Computed values

1. HgSO4 [Pmn21]: DFT-r2SCAN density 6.39 g/cm³, energy above competing phases -65 meV/atom, cohesive energy 3.60 eV/atom [expt.: density = 6.47 g/cm³ (rhombic, 293 K)]
2. orthorhombic I: r²SCAN+rVV10 density 5.18 g/cm³, energy above competing phases 0 meV/atom, cohesive energy 1.45 eV/atom [expt.: density = 4.93 g/cm³ (I2 molecular solid, 298 K), cohesive energy = 1.1073 eV per atom (standard enthalpy of atomization at 298 K)]